Calculated properties

RuTa3O8 (space group Cmmm), on the lattice of RuIr3O8
functional: GGA-PBE
computed energy band gap: 0.00 eV

CuBiPCl (space group #156)
functional: PET-MAD-S 1.6+D3(BJ) (machine-learned potential)
polycrystalline shear modulus in the Voigt-Reuss-Hill approximation: 15.84 GPa
modulus of elasticity (Hill average): 41.12 GPa
elastic stiffness constant C11: 72.73 GPa
elastic stiffness constant C12: 25.80 GPa
elastic stiffness constant C13: 13.60 GPa
elastic stiffness constant C33: 58.48 GPa